r2SCAN run on monoclinic HfO2 (space group P21/c), Al on Hf's site next to Y on Hf's site, charge -2 (remark: such values missed their lab check) finished: O 1s XPS binding energy shift from the pristine host (initial-state approximation, one atom 0.8 Å away from the defect center) = -1.11 eV, O 1s XPS binding energy shift from the pristine host (initial-state approximation, one atom 2.2 Å away from the defect center) = -0.55 eV, O 1s XPS binding energy shift from the pristine host (initial-state approximation, one atom 2.3 Å away from the defect center) = -0.61 eV, O 1s XPS binding energy shift from the pristine host (initial-state approximation, one atom 2.5 Å away from the defect center) = -0.56 eV, O 1s XPS binding energy shift from the pristine host (initial-state approximation, one atom 3.0 Å away from the defect center) = -0.46 eV, initial-state O 1s core-level binding-energy shift relative to the perfect crystal (single atom 3.1 Å from the defect center, lower value of the 2 inequivalent sites at that distance) = -0.76 eV
r2SCAN run on monoclinic zirconium(IV) oxide, chlorine substitutional on oxygen paired with an aluminum substitutional on zirconium, net charge 0, at the O lattice position having 3 Zr atoms 2.05 to 2.16 Å away (remark: such values missed their lab check) finished: initial-state chemical shift of the O 1s binding energy with respect to the defect-free host, averaged over 2 atoms located 2.1 Å from the center of the defect = -0.23 eV, O 1s XPS binding energy shift from the pristine host (initial-state approximation, one atom 2.3 Å away from the defect center) = -0.33 eV, O 1s XPS binding energy shift from the pristine host (initial-state approximation, one atom 2.4 Å away from the defect center) = -0.26 eV, O 1s XPS binding energy shift from the pristine host (initial-state approximation, one atom 2.7 Å away from the defect center) = -0.58 eV, O 1s XPS binding energy shift from the pristine host (initial-state approximation, one atom 3.0 Å away from the defect center) = 0.06 eV, O 1s XPS binding energy shift from the pristine host (initial-state approximation, one atom 3.3 Å away from the defect center) = 0.09 eV
r2SCAN run on HfZrO4 (hafnium zirconate) (space group Pc, no. 7), oxygen vacancy defect paired with a tungsten substitutional on hafnium, polar o-phase, (001) planes stacked Hf/Zr/Hf/Zr, q = -2, O site with 2 × d(Zr–O) of 2.04–2.16 Å and 1 × d(Hf–O) of 2.13 Å (remark: such values missed their lab check) finished: O 1s XPS binding energy shift from the pristine host (initial-state approximation, one atom 2.2 Å away from the defect center) = 0.04 eV, initial-state O 1s core-level binding-energy shift relative to the perfect crystal (single atom 2.3 Å from the defect center, lower value of the 2 inequivalent sites at that distance) = 0.03 eV, O 1s BE shift vs. defect-free bulk in the initial-state approximation (single atom 2.3 Å from the defect centre, higher-valued of 2 environments at this distance) = 0.29 eV, O 1s XPS binding energy shift from the pristine host (initial-state approximation, one atom 2.4 Å away from the defect center) = -0.08 eV, O 1s XPS binding energy shift from the pristine host (initial-state approximation, one atom 2.5 Å away from the defect center) = -0.18 eV, O 1s XPS binding energy shift from the pristine host (initial-state approximation, one atom 3.1 Å away from the defect center) = -0.18 eV
r2SCAN run on beta-Ga2O3 (space group C2/m), Ti on Ga's site next to interstitial O, charge -1, on the Ga site with 6 O at 1.94 to 2.07 Å (remark: such values missed their lab check) finished: initial-state chemical shift of the O 1s binding energy with respect to the defect-free host, averaged over 2 atoms located 3.1 Å from the center of the defect = -0.57 eV, initial-state chemical shift of the O 1s binding energy with respect to the defect-free host, averaged over 2 atoms located 3.5 Å from the center of the defect = -0.46 eV
r2SCAN run on tetragonal germanium(IV) oxide, oxygen vacancy defect paired with a gallium substitutional on germanium, charge state -1 (remark: such values missed their lab check) finished: O 1s XPS binding energy shift from the pristine host (initial-state approximation, one atom 3.5 Å away from the defect center) = -0.60 eV
r2SCAN run on HfSiO4 (hafnium(IV) silicate) (space group I4_1/amd, no. 141), titanium substitutional on hafnium paired with a nitrogen substitutional on oxygen, charge state -1 (remark: such values missed their lab check) finished: initial-state chemical shift of the O 1s binding energy with respect to the defect-free host, averaged over 2 atoms located 3.3 Å from the center of the defect = -0.29 eV, Si 2p XPS binding energy shift from the pristine host (initial-state approximation, one atom 3.4 Å away from the defect center) = -0.51 eV, O 1s XPS binding energy shift from the pristine host (initial-state approximation, one atom 3.4 Å away from the defect center) = -0.36 eV, initial-state chemical shift of the O 1s binding energy with respect to the defect-free host, averaged over 2 atoms located 3.5 Å from the center of the defect = -0.33 eV
r2SCAN run on hexagonal La2O3 (space group P-3m1), Y on La's site next to interstitial O, charge -2, on the O site with 4 La at 2.37 to 2.45 Å (remark: such values missed their lab check) finished: O 1s BE shift vs. defect-free bulk in the initial-state approximation (single atom 4.4 Å from the defect centre, higher-valued of 2 environments at this distance) = -0.12 eV, O 1s XPS binding energy shift from the pristine host (initial-state approximation, one atom 5.0 Å away from the defect center) = -0.13 eV, O 1s XPS binding energy shift from the pristine host (initial-state approximation, one atom 5.1 Å away from the defect center) = -0.13 eV, O 1s XPS binding energy shift from the pristine host (initial-state approximation, one atom 6.2 Å away from the defect center) = -0.16 eV
r2SCAN run on cubic yttrium sesquioxide, yttrium vacancy defect paired with a nitrogen substitutional on oxygen, net charge +2, at the Y lattice position having 6 O atoms 2.25 to 2.33 Å away (remark: such values missed their lab check) finished: O 1s XPS binding energy shift from the pristine host (initial-state approximation, one atom 2.0 Å away from the defect center) = 4.61 eV, O 1s XPS binding energy shift from the pristine host (initial-state approximation, one atom 2.1 Å away from the defect center) = 4.61 eV, initial-state chemical shift of the O 1s binding energy with respect to the defect-free host, averaged over 2 atoms located 2.7 Å from the center of the defect = 0.03 eV, O 1s XPS binding energy shift from the pristine host (initial-state approximation, one atom 3.3 Å away from the defect center) = 0.85 eV, O 1s XPS binding energy shift from the pristine host (initial-state approximation, one atom 3.4 Å away from the defect center) = -0.48 eV, O 1s XPS binding energy shift from the pristine host (initial-state approximation, one atom 3.6 Å away from the defect center) = 0.75 eV
r2SCAN run on ZrSiO4 (zirconium(IV) silicate) (space group I4_1/amd, no. 141), oxygen vacancy defect paired with an aluminum substitutional on silicon, charge state +1 (remark: such values missed their lab check) finished: O 1s XPS binding energy shift from the pristine host (initial-state approximation, one atom 1.7 Å away from the defect center) = 0.05 eV, initial-state chemical shift of the O 1s binding energy with respect to the defect-free host, averaged over 2 atoms located 1.9 Å from the center of the defect = -0.63 eV, initial-state chemical shift of the O 1s binding energy with respect to the defect-free host, averaged over 2 atoms located 3.0 Å from the center of the defect = 0.29 eV, O 1s XPS binding energy shift from the pristine host (initial-state approximation, one atom 3.2 Å away from the defect center) = 0.59 eV, initial-state chemical shift of the O 1s binding energy with respect to the defect-free host, averaged over 2 atoms located 3.4 Å from the center of the defect = 0.45 eV, O 1s XPS binding energy shift from the pristine host (initial-state approximation, one atom 3.5 Å away from the defect center) = 0.51 eV